{"compound": "Sb for Ge in the film (site 17, with 5 Ti, 1 Ge and 3 Si as neighbours) at a contact of amorphous Ti0.50(Si,Ge)0.50 on Si0.5Ge0.5, wide sample 3", "method": "PET-MAD (a learned potential, unrelaxed)", "E_seg relative to the bulk [eV]": 0.127}